## the reactant complex of the gas-phase reaction Ru(dmbd)(CO)2 + Si(OH)(NH2)3 → RuH(OSi(NH2)3)(dmbd)(CO)2, singlet; second reactant: a molecular model of a silanol on nitride; surface modeled: silicon nitride; dmbd: 2,3-dimethylbutadiene
r2SCAN-D4//ωB97X-D3(BJ) results
remark: not checked against measurements
ΔH(298 K) relative to separated reactants: -114.1 kJ/mol

## reactant complex of the gas-phase abstraction Ru(dmpd)2 + H → Ru(CH3C(CH2)CHC(CH2)CH2)(dmpd) + H2, doublet; dmpd: 2,4-dimethylpentadienyl
r2SCAN-D4//ωB97X-D3(BJ) results
remark: not checked against measurements
ΔH(298 K) relative to separated reactants: -81.9 kJ/mol

## the reactant complex of the gas-phase protolysis Cu(iPr-amd) + HCl → CuCl + HiPr-amd, singlet; HiPr-amd: N,N'-diisopropylacetamidine, iPr-amd: N,N'-diisopropylacetamidinate
PBE0-D3(BJ)//ωB97X-D3(BJ) results
remark: not checked against measurements
ΔH(298 K) relative to separated reactants: -61.7 kJ/mol

## encounter complex in the gas-phase addition reaction of VOCl3 with NH3 yielding V(NH2)(OH)Cl3, singlet state
r2SCAN-D4//ωB97X-D3(BJ) results
remark: not checked against measurements
ΔH(298 K) relative to separated reactants: -57.3 kJ/mol

## intermediate of the gas-phase oxidative addition Rh(acac)(CO) + SiH2Cl2 → Rh(SiH2Cl)(acac)Cl(CO), singlet, with both the old and the new bonds; acac: acetylacetonate
r2SCAN-D4//ωB97X-D3(BJ) results
remark: not checked against measurements
ΔH(298 K) relative to separated reactants: -102.7 kJ/mol

## the reactant complex of the gas-phase reaction C6H5NH2 + Si(O)(OSiH3)2 → Si(OH)(OSiH3)2(NHC6H5), singlet; second reactant: a molecular model of a silanone, which is an Si=O; surface modeled: silica
PW6B95-D3(BJ)//ωB97X-D3(BJ) results
remark: not checked against measurements
ΔH(298 K) relative to separated reactants: -129.9 kJ/mol

## intermediate of the gas-phase oxidative addition MoCp(CO)(NO) + CH4 → MoH(CH3)Cp(CO)(NO), singlet state, after bond formation but before bond cleavage
ωB97M-V//ωB97X-D3(BJ) (ωB97X-V for some structures) results
remark: not checked against measurements
ΔH(298 K) relative to separated reactants: -46.0 kJ/mol

## encounter complex in the gas-phase addition reaction of MoO2Cl2 with NH3 yielding MoO(NH2)(OH)Cl2, singlet state
r2SCAN-D4//ωB97X-D3(BJ) results
remark: not checked against measurements
ΔH(298 K) relative to separated reactants: -67.9 kJ/mol

## product complex of the gas-phase silylation Ru(Me-amd)2(CO)2 + SiH4 → Ru(Me-amd)(SiH3)(CO)2 + HMe-amd, singlet; HMe-amd: N,N'-dimethylacetamidine, Me-amd: N,N'-dimethylacetamidinate
PBE0-D3(BJ)//ωB97X-D3(BJ) results
remark: not checked against measurements
ΔH(298 K) relative to separated reactants: -100.9 kJ/mol

## the reactant complex of the gas-phase reaction HfCl4 + SiH3OSiOSiH3 → Hf(SiCl(OSiH3)2)Cl3, singlet; second reactant: a molecular model of a twofold Si, which is a silylene; surface modeled: silica
ωB97M-V//ωB97X-D3(BJ) results
remark: not checked against measurements
ΔH(298 K) relative to separated reactants: -73.2 kJ/mol

## intermediate of the gas-phase insertion Co(tmeda)Cl2 + SiH2 → Co(SiH2Cl)(tmeda)Cl, quartet, with both the old and the new bonds, off the path; tmeda: tetramethylethylenediamine
PBE0-D3(BJ)//ωB97X-D3(BJ) results
remark: not checked against measurements
ΔH(298 K) relative to separated reactants: -114.1 kJ/mol

## the reactant complex of the gas-phase abstraction Ir(EtCp)(cod) + CH3 → Ir(cyclo[C(CHCH3)CHCHCHCH])(cod) + CH4, doublet; cod: 1,5-cyclooctadiene
PBE0-D3(BJ)//ωB97X-D3(BJ) results
remark: not checked against measurements
ΔH(298 K) relative to separated reactants: -4.3 kJ/mol

## reactant complex of the gas-phase reaction Hf(CH3O)3Cp + HOSiH2OSiH2OH → Hf(OSiH2OSiH2OH)(CH3O)3 + CpH, singlet; path: direct proton transfer from the second OH; second reactant: a molecular model of a pair of neighbouring silanols; surface modeled: silica
ωB97M-V//ωB97X-D3(BJ) results
remark: not checked against measurements
ΔH(298 K) relative to separated reactants: -81.6 kJ/mol

## gas-phase PtF6 + AlCl3 ligand-exchange product complex before dissociation into PtClF5 and AlCl2F, in the S = 1 spin state
r2SCAN-D4//ωB97X-D3(BJ) results
remark: not checked against measurements; strong spin-orbit coupling is left out
ΔH(298 K) relative to separated reactants: -229.2 kJ/mol

## gas-phase SiH2I2···AlH3 adduct formed prior to ligand exchange to SiH3I and AlH2I, singlet state
PW6B95-D3(BJ)//ωB97X-D3(BJ) results
remark: not checked against measurements
ΔH(298 K) relative to separated reactants: -38.8 kJ/mol

## entrance-channel complex of the gas-phase HfCl4 + Si(OSiH3)3 → HfCl3 + SiCl(OSiH3)3 reaction, doublet; second reactant: a molecular model of an E′ centre, which is a threefold Si with an unpaired electron; surface modeled: silica
ωB97M-V//ωB97X-D3(BJ) results
remark: not checked against measurements; strong spin-orbit coupling is left out
ΔH(298 K) relative to separated reactants: -56.4 kJ/mol